Simulation summary

1. NiAsSe (Immm): LAK calculated electronic band gap 0.00 eV
2. ordered BiBr$_{0.5}$I$_{0.5}$Cl$_2$, free-standing 2D crystal, in-plane strain: +1.5%, biaxial: HSE06@PBE (remark: doubtful) electron affinity (EA) 4.03 eV
3. paraelectric LiNbO$_3$ (R$\bar{3}$c), +1.5% biaxial strain in (0001), no Poisson relaxation: DFT-PBE mean NN distance 2.014 Å, minimum first-shell coordination distance d$_{min}$ of Li 2.050 Å, d$_{max}$ from Li to its first coordination shell 2.050 Å
4. NbMn (R$\bar{3}$m), under +1.5% shear between [1$\bar{1}$00] and [0001]: PET-MAD-S 1.6 (machine-learned potential) E(ε) − E(0) 0.506 meV/atom, shear stress 0.649 GPa
5. TlBiTeSe (C2/m): AM05 bulk modulus B$_0$ 34 GPa
6. ordered HfS$_{0.5}$Se$_{0.75}$Te$_{0.75}$ (P3m1): r2SCAN+rVV10 formation enthalpy -1.21 eV/atom
7. Nb$_2$C (P$\bar{3}$m1), (0001) in-plane biaxial strain of +0.5%: DFT-PBEsol DOS within ~0.2 eV of E$_F$ 0.493 states/eV per atom, E(ε) − E(0) 1.044 meV/atom, mean in-plane stress (negative in compression) 2.404 GPa
8. InBN$_2$ (P3m1): HSE06@PBE calculated smallest valence-to-conduction band gap at the same k-point 1.908 eV
9. Ga$_4$Al$_3$P$_7$ (R3m), (0001) in-plane biaxial strain of -1%: PET-OMat-S (machine-learned potential) average volume per atom 20.6 Å3/atom
10. Sb$_2$Se$_2$Te, free-standing 2D crystal: DFT-PBEsol electron affinity (EA) 4.68 eV
11. ThPd$_2$Si$_2$ (I4/mmm), +2.4% biaxial strain in (001), no Poisson relaxation: DFT-PBEsol minimum optical phonon frequency ω$_{min}$ at the Γ point (imaginary modes negative) 85.69 cm-1
12. NiAuAgPb (R-3m), at 5 GPa: DFT-PBEsol DOS within ~0.2 eV of E$_F$ 0.442 states/eV per atom